Calculated properties

With PBEsol on HSE06 geometries, we obtain for Nb on Si's site in diamond cubic Si (Fd-3m) (charge 0, spin 1/2, about D2d symmetry, nucleus: Si with 4 Si at 2.35 to 2.36 Å, 4.5 Å from the atom with the most spin, mean of 4 alike) (remark: the isotropic part lacks core polarization) an isotropic ²⁹Si hyperfine coupling a of 1.13 MHz and an axial ²⁹Si hyperfine coupling b (A∥ = a + 2b) of 0.18 MHz.
With r2SCAN on HSE06 geometries, we obtain for Pt in an interstitial position (Pt_i) in β-Si3N4 (P6_3/m, no. 176) (charge -1, spin 1/2, about C3h symmetry, nucleus: Si with 4 N at 1.72 to 1.74 Å, 3.97 Å from the atom with the most spin, mean of 6 alike) (remark: this charge is never the stable one; the isotropic part lacks core polarization) an isotropic ²⁹Si hyperfine coupling a of 0.07 MHz and an axial ²⁹Si hyperfine coupling b (A∥ = a + 2b) of -0.35 MHz.
With r2SCAN on HSE06 geometries, we obtain for interstitial Ag in alpha-quartz SiO2 (P3221) (charge 0, spin 1/2, about C2 symmetry, nucleus: Si with 4 O at 1.63 to 1.71 Å and 1 Ag at 2.46 Å, 2.46 Å from the atom with the most spin) (remark: this charge is never the stable one; the isotropic part lacks core polarization) an isotropic ²⁹Si hyperfine coupling a of -198 MHz and an axial ²⁹Si hyperfine coupling b (A∥ = a + 2b) of -14.7 MHz.
With r2SCAN on HSE06 geometries, we obtain for Fe in an interstitial position (Fe_i) in 4H-SiC (4H polytype, charge -1, spin 1/2, about C1 symmetry, nucleus: Si with 4 C at 1.88 to 2.03 Å and 1 Fe at 2.19 Å, 2.19 Å from the atom with the most spin) (remark: the isotropic part lacks core polarization) an isotropic ²⁹Si hyperfine coupling a of 7.80 MHz and an axial ²⁹Si hyperfine coupling b (A∥ = a + 2b) of -4.25 MHz.